gold on the nitrogen site in freestanding monolayer h-BN
functional: rev-vdW-DF2
remark: the conduction band edge is a weakly bound state; such values missed their lab check
transition level below conduction band (+2/+1): 5.85 eV
transition level below conduction band (+1/0): 3.67 eV

cation-deficient wurtzite AlN with 6.25% of cation sites vacant to compensate Si on 18.8% of cation sites, stress-free, one quasi-random Al36Si9N48 cell
functional: HSE06
longitudinal sound speed along c at open circuit: 10.76 km/s

Pbca-phase HfO₂:Sn (Sn on 3.12% of cation sites) containing uncompensated vacancies on 1.56% of O sites, stress-free, one quasi-random Hf31SnO63 cell
functional: r²SCAN
remark: not checked against measurements
shortest edge of the pseudocubic cell: 4.997 Å
middle edge of the pseudocubic cell: 5.075 Å
longest edge of the pseudocubic cell: 5.237 Å

the gas-phase reaction NiF2 → NiF + F
functional: CCSD(T)//PBE0-D3(BJ)
remark: the program warned about an electronic state; a large T1 diagnostic
reaction enthalpy at 298 K: 503.7 kJ/mol

gaseous Mg(OH)(OiPr)⁻, doublet, anion of: hydroxo(isopropoxo)magnesium
functional: ωB97X-D3(BJ)
zero-point energy: 2.981 eV

acid dissociation [HfCl₂(OH)₂(H₂O)₂] ⇌ [HfCl₂(OH)₃(H₂O)]⁻ + H⁺ in water
functional: DLPNO-CCSD(T)/CBS//B3LYP-D4 plus ωB97M-V/SMD solvation with no outer waters and a literature proton hydration energy
remark: the same calculation in ωB97M-V/SMD missed its lab check; the method's mean absolute error on like measurements is 4.4 log units
pKa at 25 °C: 4.4

yttrium–gallium co-doped tetragonal Hf₀.₅Zr₀.₅O₂ (P42/nmc), on 6.25% and 6.25% of cation sites respectively, with 3.12% of O sites vacant as compensation, stress-free, one quasi-random Hf14Zr14Y2Ga2O62 cell
functional: r2SCAN+rVV10
remark: the tetragonal cell is distorted, and is tetragonal only on average
density: 7.936 g/cm³

Si(001)-2×1 with all other surface sites capped by H, band of the Si-Si stretch of SiH3 bonded to Si (mixed with the motion of the slab's own bonds; one mode per cell) at the reacting site after the step Si2H6(g) → Si2H5* + H* (at the two atoms of one dimer (bare Si and bare Si)), 2.4 nm² cell
functional: PBEsol
remark: the product may have lower forms
mean length of the stretching bonds: 2.339 Å